With DFT-PBEsol, we obtain for Zr4Si4Te2SeS [Aem2, no. 39] an energy of formation of -1.0 eV per atom.